Simulation summary

Mg2HgZnS4 in I-42m, Au substituting for Zn, 1 in 5 by TPSS -> theoretical largest eigenvalue gap in the neighborhood of the Fermi level 1.277 eV, theoretical energy gap between occupied and unoccupied states 0.000 eV